Simulation summary

Q: What does r2SCAN-D4//ωB97X-D3(BJ) give for the gas-phase DEA reaction e⁻ + WO → W⁻ + O (remark: not checked against measurements; includes a large, rough spin-orbit shift; a ground state's spin is unsure)?
A: The thermodynamic energy threshold E_thr at 0 K is 6.23 eV.

Q: What does ωB97X-D3(BJ) give for the transition state of the gas-phase reaction HfCp2Cl2 + cyclo[NHSiH2NHSiH2] → Hf(cyclo[NSiH2NHSiH2])CpCl2 + CpH (singlet path; second reactant: a molecular model of a silazane ring of two Si; surface modeled: silicon nitride)?
A: The breaking Hf–C bond length is 2.67 Å, the breaking-bond Hf-C MBO is 0.63, the breaking H–N bond length is 1.45 Å, the breaking-bond H-N MBO is 0.25, the forming Hf–N bond length is 2.14 Å and the Hf–N Mayer bond order (forming bond) is 0.75.